DFT results

Task: estimate the r2SCAN+rVV10 with HSE06 band edges result for P-31m CaSb2O6(10-11) on Cmcm TlI(010).
Answer: band offset CBM(CaSb2O6) − CBM(TlI) -0.27 eV

Q: What does r2SCAN+rVV10 with HSE06 band edges give for a F-43m BN (111)B/Pnma PbCl2 (001) stack (remark: this method missed its lab check)?
A: The band offset CBM(BN) − CBM(PbCl2) is 3.10 eV.

Task: estimate the r2SCAN+rVV10 with HSE06 band edges result for I41/amd HfSiO4(110) on P4/nmm PbClF(001) (remark: this method missed its lab check).
Answer: band offset CBM(HfSiO4) − CBM(PbClF) 1.65 eV

Q: What does r2SCAN+rVV10 with HSE06 band edges give for I4/mmm Bi2O2Te(112) on P42/nmc ZrO2(001)?
A: The band offset CBM(Bi2O2Te) − CBM(ZrO2) is -1.83 eV.

Task: estimate the r2SCAN+rVV10 with HSE06 band edges result for Pnma SnS(100) on P21/c As2Se3(010) (remark: this method missed its lab check).
Answer: band offset CBM(SnS) − CBM(As2Se3) 0.11 eV

Q: What does r2SCAN+rVV10 with HSE06 band edges give for Pmn21 Cu2CdGeS4(010) on R-3m Bi2Te2Se(0001) (remark: this method missed its lab check)?
A: The band offset CBM(Cu2CdGeS4) − CBM(Bi2Te2Se) is 1.09 eV.

Q: What does r2SCAN+rVV10 with HSE06 band edges give for a Fm-3m PbS (110)/Fd-3m Gd2Ti2O7 (110) stack (remark: 4f levels left out; this method missed its lab check)?
A: The band offset CBM(PbS) − CBM(Gd2Ti2O7) is -1.28 eV.